First-principles data

an O vacancy with added Se near the interface of amorphous Al2O3 on amorphous InGaZnO4, 0.6 Å into the amorphous Al2O3 from interface 1 by TASK (remark: one site in one model; a metastable level in HSE06; includes a wider rearrangement of the stack; the same calculation in HSE06 missed its lab check) => defect level (+2/+1) above E_V of a-InGaZnO4 1.43 eV, defect level (+1/0) above E_V of a-InGaZnO4 1.03 eV
model 2 of the a-SiO2/a-InGaZnO4 interface with a nearby O vacancy and added S, 2.3 Å into the a-InGaZnO4 from interface 1 by TASK (remark: one site in one model; one charge is only metastable; the glass itself may hold the carrier; the same calculation in HSE06 missed its lab check) => defect level (+1/0) above E_V of a-InGaZnO4 -0.61 eV
interstitial O near the interface of amorphous HfO2 on amorphous InGaZnO4, 0.5 Å into the amorphous HfO2 from interface 1, bonded to 1 O + 1 Zn at charge +2, bonded to 1 Hf + 1 In + 1 Zn at charge -2 by DFT-HSE06 (remark: one site in one model; the glass itself may hold the carrier; a broken-symmetry spin state; its depth differs with its charge; this method missed its lab check) => defect level (+2/+1) above E_V of a-InGaZnO4 0.40 eV, (+2/+1) charge transition level below the CBM of amorphous InGaZnO4 2.22 eV, defect level (+2/+1) above E_V of a-HfO2 0.12 eV, (+2/+1) charge transition level below the CBM of amorphous HfO2 5.43 eV